amorphous Ga-Zn mixed oxide with a molar Ga-to-Zn ratio of 1:2, Zn atom (bonded to 4 O; 2.50 Å from the defect) at interstitial H (charge -1; as a hydroxyl; nearest metals Ga at 2.4 Å, Zn at 2.5 Å, Zn at 2.5 Å, Zn at 2.7 Å and Zn at 2.7 Å)
functional: r2SCAN
remark: such values missed their lab check; a learned potential made the glass; metals trap two of the electrons, and in HSE06 such forms are almost never as stable as charge +1; includes a lasting rearrangement of the glass
electric quadrupole interaction constant C_Q(⁶⁷Zn): 14.9 MHz
quadrupolar asymmetry parameter ηQ: 0.03

amorphous phase of In-Ga-Zn-O with 1:3:2 cation stoichiometry, O atom (bonded to 1 In, 1 Ga and 2 Zn; 3.92 Å from the defect) at an O vacancy holding two H (charge 0; as two H on metals; the missing O was bonded to 2 Ga and 2 Zn; nearest metals Zn at 1.9 Å, Ga at 2.0 Å, Ga at 2.1 Å, Zn at 2.4 Å and Zn at 3.4 Å)
functional: r2SCAN
remark: such values missed their lab check; a learned potential made the glass
electric quadrupole coupling constant C_Q of the O-17 nucleus: 4.14 MHz
quadrupolar asymmetry parameter ηQ: 0.55

unmodified ZrO2(001) in the monoclinic phase, ordered monolayer of the carboxylic acid C11H5F17O2 (R-COOH → RCOO* + H*, R = 1H,1H,2H,2H-perfluorodecyl, H* on a surface anion), molecules packed at 2.48 per nm², 2 to a cell
functional: BEEF-vdW on rev-vdW-DF2 geometries
remark: this kind of calculation missed its lab check; such changes were mostly too negative; the surface may rebuild to a lower form; includes a rearrangement of the surface
coating-induced vacuum level shift without band bending: -0.32 eV

Ir [Fm-3m, cubic], substitutional Mn-Mn pair on Ir sites, AFM pair configuration, d = 4.72 Å vs 4.72 Å on the ideal lattice, 2 host neighbors in common, 108-site cell
functional: RPBE on rescaled r2SCAN geometries
remark: the same calculation in r2SCAN missed its lab check on indium's pairs in Cu and Ag
pair binding energy (positive when binding is favorable): -0.013 eV

zinc-blende GaAs [F-43m], As on Ga's site next to Be on Ga's site, charge 0, Cs symmetry, atom: the defect's Be, with 4 As as neighbours
functional: r2SCAN
Einstein wavenumber ν̃_E in the stiffest direction with the remaining atoms held fixed: 467 cm^-1
Einstein-oscillator wavenumber ν̃_E for one atom vibrating along its second-stiffest axis in an otherwise rigid lattice: 462 cm^-1
Einstein wavenumber along the softest principal axis (all other atoms fixed): 433 cm^-1

clean anatase TiO2 (101) slab, reaction Ti* + NbCl5(g) → [1 Nb in Ti's place, with 1 Cl adsorbed]* + TiCl4(g) at a top Ti atom (originally bonded to 5 O), simulation cell with a 1.55 nm² cross-section parallel to the surface
functional: RPBE//r2SCAN+rVV10
remark: not checked against measurements
energy of reaction for the conversion: -0.61 eV

4H-SiC, interstitial ruthenium, overall spin moment 1 μB when the defect charge is +1, 0 μB when it is 0, metastable arrangement when it is 0
functional: HSE06 + one-dimensional multiphonon theory
remark: one charge is never the lowest (negative U); a lower electronic state was found; the carrier changes its orbital on the way; from an extrapolated curve; near or past the s-wave limit, so it only shows fast capture; such values missed their lab check badly, and real capture can be far faster
electron-capture cross section of the +1 charge state at 300 K, direct multiphonon process: 4.2e-14 cm²
electron-capture cross section of the +1 charge state at 150 K, direct multiphonon process: 8e-14 cm²
electron trapping coefficient at 300 K via direct multiphonon emission, trap charge state +1 prior to capture: 8.3e-07 cm³/s
thermal activation energy of σn near 300 K, electron capture at q = +1: -0.03 eV

SiHCl3(ads) → SiCl3(ads) + H(ads) on Mo3Si(110) (Si termination, F precoverage 14.8 nm⁻²), 1.35 nm² of surface per periodic cell
functional: rev-vdW-DF2
remark: this method missed its lab check on clean surfaces' barriers; the layer has a lower arrangement that the search missed; the surface itself rearranges; counts from the reactant's rearranged layer; the top may be too high, as its layer is in a higher form than the reactant's; may include a further rebuilding of the surface; the barrier may be too low, as DFT didn't follow the whole path; it binds differently on the clean surface; the clean surface's value is doubtful
coverage-induced shift of the transition-state energy from its clean-surface value, both relative to the gas phase: 1.61 eV